Simulation summary

## FeCaN<sub>3</sub> in No. 63
OFR2 results
average DOS within approximately ±0.2 eV of the Fermi level: 0.618 states/eV per atom

## AgCu<sub>3</sub> in No. 25
HSE06 results
average DOS within approximately ±0.2 eV of the Fermi level: 0.233 states/eV per atom